Computed values

crystal; method; remark; minimum energy thermochemically required for the reaction at 0 K [eV]
the gas-phase dissociative electron attachment e⁻ + LaCl2I → LaCl2 + I⁻; ωB97M-V//ωB97X-D3(BJ); not checked against measurements; 0.94
gas-phase reaction e + PtS → Pt⁺ + S + 2e; PBE0-D3(BJ)//ωB97X-D3(BJ); "not checked against measurements; includes a large, rough spin-orbit shift"; 13.01